First-principles data

Task: estimate the r²SCAN+rVV10 result for Sc3NiIn2 intermetallic [P4/mmm, #123].
Answer: electronic DOS in a window of about ±0.2 eV centered on the Fermi energy 0.521 states/eV per atom, spin polarisation in the vicinity of the Fermi level 11.75 % and largest atomic spin magnetic moment 0.413 Bohr magnetons

Q: What does r²SCAN+rVV10 give for ε-MoO3 (+1.5% uniaxial strain along [001], other dimensions held)?
A: The average nearest-neighbor distance ⟨dNN⟩ is 1.755 Å, the shortest O–neighbor distance in the first coordination shell is 1.669 Å and the maximum first-shell bond length around oxygen is 1.939 Å.